Calculated properties

- TaBa2O4 (I4/mmm, No. 139): DFT-PBEsol N(E) within ~0.2 eV of E_F 0.302 states/eV per atom
- ZnPb2MgSe4 (I-4, No. 82): DFT-PBEsol electron band mass 0.45 m_e
- Zn2YSbO6 (R3, No. 146): optB88-vdW electron band mass 0.30 m_e
- BaP2HfO6 (R-3m, No. 166), constrained to the BaB2HfO6 lattice: MACE-MPA-0+D3(BJ) (machine-learned potential) Poisson's ratio from the Hill-averaged bulk and shear moduli 0.369, aggregate compressional wave velocity V_P 4.690 km/s, transverse sound velocity v_t of the polycrystalline aggregate 2.134 km/s, Debye temperature from elastic constants 303.8 K
- Sc3Ti5N8 (R-3m): DFT (LDA) (remark: doubtful: it includes the strain energy of another functional's geometry) E_f -2.52 eV/atom
- Ga2Al4Sb5P (P3m1): DFT-r2SCAN hole conductivity effective mass (directional harmonic mean) 0.187 m_e, median optical transition energy E_med 3.896 eV
- InK3H2F4 (C2/m, No. 12): PET-MAD-S 1.6 (machine-learned potential) lowest zone-center optical phonon frequency (negative if imaginary) 71.99 1/cm
- Al4HgAs4Se (R3m, No. 160): DFT-PBEsol volume 23.9 Å³ per atom